## ruthenia [P42/mnm], rutile-type structure, uniaxial tension along [100], other stresses relaxed
DFT (r2SCAN) results
remark: run without spin, though a magnetic state lies lower at the highest stress; past the first instability in r2SCAN
shortest Ru-O distance (among the unstrained crystal's neighbours, at the highest stress): 1.98 Å
longest Ru-O distance (among the unstrained crystal's neighbours, at the highest stress): 2.16 Å